Simulation summary

stack of MoSe2, WSe2 and WSe2 (bottom to top) in AbA BcB CbC stacking, registry given bottom first, anions in caps, strained to a shared lattice constant a by r2SCAN+rVV10 (remark: not checked against measurements) -> upward e⁻ transfer (layer 1 → layer 2) 0.31 ×10¹² cm⁻², upward e⁻ transfer (layer 2 → layer 3) 0.08 ×10¹² cm⁻²